Computed values

AlB2P2Sb (space group P3m1, #156) / HISS / volume 16.5 Å³/atom